| compound | symmetry | system | theory | cell volume per atom [Å^3/atom] |
|---|---|---|---|---|
| Li$_4$PoTe | P4/mmm | - | PET-MAD-S 1.6 (machine-learned potential) | 24.0 |
| Sc$_4$Au$_6$CuAg | I4mm | - | DFT (r2SCAN) | 18.0 |
| SrSnF6 | R-3 | - | SG4 | 21.0 |
| VSn$_2$S$_3$Se$_3$ | R3 | +2.4% biaxial strain in the (0001) plane | rev-vdW-DF2 | 24.0 |